Cu2 Mn1 S4 Si1 [I-4], (110) facet
functional: r²SCAN
remark: may be polar
surface energy σ: 0.66 J/m^2

ZnIn4P4S [R3m], (11-23) surface
functional: r²SCAN
remark: may be polar
surface energy σ: 0.81 J/m^2

layered LiCrO2 [R-3m], (10-17) surface
functional: r2SCAN+U
surface energy σ: 1.31 J/m^2

SrGa2S4 [Fddd], (011) surface
functional: r²SCAN
surface energy σ: 0.48 J/m^2

Ga3 Ge1 Mn6 Rh6 [R-3m], (11-20) facet
functional: r²SCAN
surface energy σ: 1.68 J/m^2

stannite CCdTS, (001) facet
functional: r²SCAN
remark: may be polar
surface energy σ: 1.03 J/m^2

Ge1 In4 Sb2 Te1 [I-42m], (102) facet
functional: r2SCAN+rVV10
surface energy σ: 0.57 J/m^2

Al1 Bi1 Cd1 Te1 [R3m], (01-15) facet
functional: r2SCAN+rVV10
remark: may be polar
surface energy σ: 0.57 J/m^2

SrNiIn4 [Cmcm], (130) surface, no spin
functional: r²SCAN
surface energy σ: 0.80 J/m^2

Ag4 La1 Si2 [Cmmm], (041) facet
functional: r²SCAN
surface energy σ: 1.05 J/m^2

Na5WO4N [Cmc21], (110) surface
functional: r2SCAN+rVV10
surface energy σ: 0.82 J/m^2

Ti4Al3 [P6/mmm], (10-10) surface
functional: r²SCAN
surface energy σ: 2.09 J/m^2

N2 Sc1 Ta1 [P63/mmc], (20-21) facet
functional: r²SCAN
surface energy σ: 2.51 J/m^2

As16S17 [P1], (102) surface
functional: r2SCAN+rVV10
remark: perhaps lowered by a distortion
surface energy σ: 0.18 J/m^2

Au2 Ca3 Ge3 [Cmcm], (021) facet
functional: r²SCAN
remark: perhaps lowered by a distortion
surface energy σ: 0.89 J/m^2

Nb3 Si1 [I-4], (231) facet
functional: r²SCAN
surface energy σ: 2.46 J/m^2